Simulation summary

Al on In's site near the interface of amorphous HfO2 on amorphous In3GaZn2O8, 1.5 Å into the amorphous In3GaZn2O8 from interface 1 | HSE06 (remark: one site in one model; a metastable level; the glass itself may hold the carrier; this method missed its lab check) | E(+1/0) − EV, with EV of amorphous In3GaZn2O8 0.62 eV
a-Al2O3/a-In3GaZn2O8 interface with a nearby oxygen vacancy, 3-coordinated site (all In) in amorphous In3GaZn2O8, 4.2 Å away from interface 2 | HISS (remark: one site in one model; one charge is only metastable; the glass itself may hold the carrier; the defect moves or rebonds away from this site; not converged with the cell's size; a lower structure may be missing; the same calculation in HSE06 missed its lab check) | E(+2/0) − EV, with EV of amorphous In3GaZn2O8 3.45 eV